DFT results

We ran DFT (r2SCAN) on a substitutional boron impurity at the germanium site paired with a substitutional antimony impurity at the silicon site in zinc-blende Si0.5Ge0.5 (F-43m, #216) (an ordered alloy, charge 0, C3v symmetry, local vibrational mode: the highest of 3, 2-fold degenerate) and found that its ω_harm is 618 cm⁻¹, its harmonic wavenumber for a supercell of 64 lattice sites with single-k-point sampling is 628 cm⁻¹ and its harmonic wavenumber ν̃ after ¹¹B → ¹⁰B isotope substitution of the defect boron atom is 643 cm⁻¹.
When a substitutional chlorine impurity at the oxygen site paired with a substitutional gallium impurity at the aluminum site in α-Al2O3 (charge 0, spin 1/2, about C1 symmetry, nucleus: O with 3 Al at 1.81 to 1.93 Å and 1 Ga at 1.90 Å, 1.9 Å from the atom with the most spin) is calculated with r2SCAN on HSE06 geometries (remark: this charge is never the stable one; in a test radical the isotropic part was over 25% off the all-electron value), the ¹⁷O hyperfine coupling (Axx + Ayy + Azz)/3 is -155 MHz and the anisotropic ¹⁷O hyperfine coupling constant b (A∥ = a + 2b) is -19.4 MHz.
When an Al adatom on Zr(0001) is calculated with transition-state theory on RPBE with PBEsol's prefactor (remark: the same calculation in r2SCAN+rVV10 missed its lab check on barriers; the program warned about an electronic state; the slab's magnetism may be an artefact), the k_hop per path along the easiest direction (T = 25 °C) is 2.1e+10 s⁻¹ and the k_hop per path along the easiest direction (T = 100 °C) is 6e+10 s⁻¹.
We ran LAK on r2SCAN geometries on Zn2SnO4 (P4122) doped with Mo on 6.25% of the Sn sites (7.7×10²⁰ cm⁻³) (neutral dopants arranged periodically, fixed undoped r2SCAN cell, without spin-orbit interaction) (remark: not checked against measurements) and found that its electron–dopant scattering potential (rms matrix element × cell volume) for states 0.63 Å⁻¹ apart and 1.11 eV from the band edge is 55 eV Å³.
We ran r2SCAN+rVV10 on the reaction H2S(g) → SH* + H* (dissociative adsorption) at two atoms of one trimer (bare As and bare As) on clean GaAs(111)B-2×2 (1.66 nm² cell) (remark: this method missed its lab check on barriers; other bonds change too) and found that its reverse barrier is 0.20 eV.
We ran DFT (r2SCAN) on solute Zn atoms in TaN (P-62m, #189) (element-rich limits at μi = μi(pure element) or where a vacancy formation energy reaches zero, other compounds neglected) (remark: not checked against measurements; may not be converged with the cell's size; this route is in doubt) and found that its equilibrium activation energy for diffusion by the interstitial mechanism, relative to its most stable site (Ta-rich limit) is 7.49 eV and its equilibrium activation energy for diffusion by the interstitial mechanism, relative to its most stable site (N-rich limit) is 10.19 eV.
When an In atom (bonded to 5 O and 1 H; to 5 O without the defect; 1.99 Å from the defect) at interstitial H (charge -1; as H on metal; nearest metals Ga at 1.9 Å, Ga at 2.0 Å, In at 2.0 Å, Zn at 2.6 Å and In at 3.3 Å) in amorphous 2:3:1 indium-gallium-zinc oxide is calculated with DFT (r2SCAN) (remark: such values missed their lab check, which had only other elements; a learned potential made the glass; usually not the lowest form at this charge), the C_Q(¹¹⁵In) is -119 MHz and the asymmetry parameter η of the electric field gradient tensor is 0.37.
When the reaction 1/2 N2(g) → N(surface) on N-covered CoSi2(111), Si-Co-Si trilayer terminated (12.8 N per nm², starting from the bare surface) (surface unit cell of 1.10 nm²) is calculated with RPBE//r2SCAN+rVV10 (remark: not checked against measurements; a rebuilt layer, which a real surface needn't reach), the mean ΔE_rxn from zero up to this coverage is -0.78 eV and the mean differential reaction energy over the coverage step from 8.2 per nm² to this coverage is -1.30 eV.